Task: estimate the rev-vdW-DF2 result for the step in which adsorbed CH2C(C)CH and adsorbed O react to give adsorbed CH2C(C)C and adsorbed OH on Ru(0001).
Answer: d(C–H) at the transition state for the bond being cleaved 1.51 Å, r(H···O) of the newly forming bond in the transition structure 1.27 Å, magnitude of the imaginary vibrational wavenumber at the saddle point, slab kept rigid 1674 cm^-1, q_ads(TS), net Bader charge -1.65 e and ZPE(TS) − ZPE(reactant state) -0.18 eV